DFT results

Si, Pt substitutional, total magnetization (μB): 0 for q = 0, 1 for q = -1 by HSE06 (remark: the spin is unsure; other motions may carry the capture; the carrier changes its orbital on the way; such barriers missed their lab check, and real ones can be far lower) => Marcus capture barrier (hole capture at charge -1) 0.98 eV
β-Ga₂O₃, O-site C, at the O site with 3 Ga neighbors (average distance 1.91 Å), spin moment 0 μB in the +4 charge state and 1 μB in the +3 charge state, with the +4 charge state in a metastable structure by HISS (remark: it has rearranged away from the named sites; one charge is never the lowest (negative U); an unsure charge correction; such barriers missed their lab check, and real ones can be far lower) => Marcus capture barrier (electron capture at charge +4) 0.10 eV
4H-SiC, vacancy on the C sublattice, quasi-cubic C site, spin moment 0 μB in charge state +2 and 1 μB in charge state +1 by HISS (remark: the carrier changes its orbital on the way; such barriers missed their lab check, and real ones can be far lower) => Marcus capture barrier (electron capture at charge +2) 0.40 eV, classical capture barrier from the configuration-coordinate curves (hole capture at charge +1) 0.65 eV, Marcus capture barrier (hole capture at charge +1) 0.76 eV
alpha-quartz SiO₂ in P3₂21, Si-site As neighboring a vacancy on the O sublattice, net magnetization 0 μB (q = +1), 1 μB (q = 0), metastable geometry for q = +1 by DD-r2SCAN (remark: one vibration describes it poorly; such barriers missed their lab check, and real ones can be far lower) => Marcus capture barrier (electron capture at charge +1) 0.54 eV, Marcus capture barrier (hole capture at charge 0) 1.89 eV
monoclinic HfO₂, O-site S, O site, CN = 3 (Hf), d_avg = 2.08 Å, M = 1 μB (q = +3), 0 μB (q = +2) by r2SCAN (remark: it has rearranged away from the named sites; one charge is never the lowest (negative U); the host also self-traps holes; from an extrapolated curve; such barriers missed their lab check, and real ones can be far lower) => Marcus capture barrier (hole capture at charge +2) 0.16 eV
monoclinic ZrO₂, H interstitial, net magnetization 1 μB (q = 0), 0 μB (q = -1), metastable geometry for q = 0 by r2SCAN (remark: one charge is never the lowest (negative U); the host also self-traps holes; such barriers missed their lab check, and real ones can be far lower) => Marcus capture barrier (hole capture at charge -1) 0.01 eV
beta-Si₃N₄, Si self-interstitial, total magnetization (μB): 0 for q = 0, 1 for q = -1 by HISS (remark: the spin is unsure; a lower electronic state was found; one vibration describes it poorly; such barriers missed their lab check, and real ones can be far lower) => Marcus capture barrier (electron capture at charge 0) 0.05 eV
AlN, Al-site Y neighboring a vacancy on the Al sublattice, net magnetization 2 μB (q = +1), 3 μB (q = 0), metastable geometry for q = +1 by HSE06 (remark: the same atoms are lower as another defect; may be a broken-symmetry spin state; the spin is unsure; such barriers missed their lab check, and real ones can be far lower) => Marcus capture barrier (hole capture at charge 0) 0.01 eV
zinc-blende Si₀.₅Ge₀.₅, H interstitial, ordered-alloy cell, N↑ − N↓ equivalent to 1 μB with defect charge 0 and 0 μB with defect charge -1 by HISS (remark: one charge is never the lowest (negative U); other motions may carry the capture; such barriers missed their lab check, and real ones can be far lower) => Marcus capture barrier (hole capture at charge -1) 0.02 eV
monoclinic InGaZnO₄ in P2/m, O-site S, cations ordered, O site, first shell of 1 Ga + 3 In with mean distance 2.15 Å, m_tot = 1 μB at q = +5 and 0 μB at q = +4, metastable (not lowest-energy) state at q = +4 by HSE06 (remark: it has rearranged away from the named sites; one charge is never the lowest (negative U); an unsure charge correction; such barriers missed their lab check, and real ones can be far lower) => Marcus capture barrier (electron capture at charge +5) 0.35 eV, classical capture barrier from the configuration-coordinate curves (hole capture at charge +4) 0.21 eV, Marcus capture barrier (hole capture at charge +4) 0.22 eV
wurtzite GaN in P63mc, Ag on Ga's site, net spin 2 μB at charge 0 and 1 μB at charge -1 by HISS (remark: such barriers missed their lab check, and real ones can be far lower) => Marcus capture barrier (hole capture at charge -1) 0.58 eV